Computed values

- InBP2 in R3m, rhombohedral, (0001) in-plane biaxial strain of -3.6%, no out-of-plane cell relaxation: PBE density of states within about 0.2 eV of the Fermi energy 0.175 states/eV per atom, avg. Fermi velocity vF 4.195 10⁵ m/s, energy relative to the unstrained structure 26.84 meV per atom, avg. in-plane stress (+ = tension) -6.378 GPa
- VPtTe4 in P2/m, +3% biaxial strain in the (100) plane: LDA density of states within about 0.2 eV of the Fermi energy 0.755 states/eV per atom, degree of spin polarisation around EF 52.48 %, largest on-site spin moment 1.530 μ_B
- Ba2TiTe4 in I4/mmm, tetragonal: PBEsol (remark: doubtful) density of states within about 0.2 eV of the Fermi energy 0.190 states/eV per atom
- Sr2LaIn in Fm-3m: revPBE density of states within about 0.2 eV of the Fermi energy 1.566 states/eV per atom, avg. Fermi velocity vF 2.346 10⁵ m/s